At the rev-vdW-DF2 level, GaSb7(PO4)8 [Cm] shows a cell volume per atom of 13.8 Å3/atom. At the DD-r2SCANH with spin-orbit coupling level, CuBe2GaTe4 [I-4] shows a smallest vertical gap relative to the band gap Eg, both from DD-r2SCANH of 0.22 eV. According to r2SCAN meta-GGA, the (101̄0) surface of ReOs₃ intermetallic [P6₃/mmc, hexagonal] has a surface energy per unit area of 3.50 J/m^2. According to r2SCAN meta-GGA, the (101̄4) surface of lanthanum tin arsenide (La₂SnAs) [R3̄m, rhombohedral] (remark: on (10−14), next to La) has an Ea(H₂* dissociation, r2SCAN) of 0.11 eV and an ETS for H₂ dissociation in r2SCAN of 0.00 eV. According to the study of adsorption in the RPA (on RPBE's orbitals and structures), the (112) surface of Sm2Ir2Ga [Immm] has an E_top − E_other for CO (RPA, most favorable other site) of 0.20 eV. According to r2SCAN+rVV10, Li3Ag3Sn [R3m] has a cell volume per atom of 16.6 Å3/atom. At the r2SCAN+rVV10 level, Er3As2Te [P-3m1] (remark: 4f levels left out) shows a calculated energy band gap of 0.00 eV. At the r2SCAN meta-GGA level, GdNi2Ge2 [I4/mmm] shows a density ρ of 8.65 g/cm³, an energy above the convex hull of competing phases of -43 meV/atom, a cohesion energy of 4.91 eV atom⁻¹ and a DOS at the Fermi level of 0.67 per eV per atom. According to HSE06 hybrid DFT, sodium barium tantalum oxide (NaBa₃TaO₆) [R3̄c, rhombohedral] has a cell volume per atom of 16.6 Å3/atom. At the r2SCAN meta-GGA level, strontium monoaluminate [P2₁, monoclinic] shows a density ρ of 3.56 g/cm³, an energy above the convex hull of competing phases of -7 meV/atom and a cohesion energy of 6.23 eV atom⁻¹. According to r2SCAN meta-GGA, the (101) surface of MnCoAl₅ intermetallic [P4/mmm, tetragonal] has a work function Φ of 4.15 eV. At the r2SCAN meta-GGA level, scandium vanadium boride (Sc₁₇VB₃₆) [R3̄m, rhombohedral] shows a shear modulus μ of 208 GPa and a modulus of elasticity in tension of 462 GPa. At the G0W0 with spin-orbit coupling level, barium phosphide (BaP₃) [C2/m, monoclinic] shows a calculated energy band gap of 1.36 eV. At the r2SCAN meta-GGA level, Ca₆AuIn₂ intermetallic [P6̄2m, hexagonal] shows a shear modulus μ of 15 GPa and a modulus of elasticity in tension of 40 GPa. At the HSE06, on the structure from r2SCAN, of the electrons alone, at long wavelengths level, inverse trirutile WCr₂O₆ shows a birefringence δ of 0.135 and a refractive index of 2.378. According to r2SCAN meta-GGA, yttrium scandium selenide (YScSe₃) [Cmcm, orthorhombic] has a heat of formation of -2.06 eV atom⁻¹.